When WNpO$_6$ [P4/nmm, tetragonal] is calculated with r2SCAN+U, with HSE06's ε∞, the wavenumber of the highest vibrational mode at the Brillouin zone center with TO–LO splitting is 1011 cm-1 and the maximum refractive index n over all polarization directions is 1.63. We ran DFT-r2SCAN on Zr4Pd5Sb5 [I-4] and found that its formation energy from the elements is -0.82 eV/atom.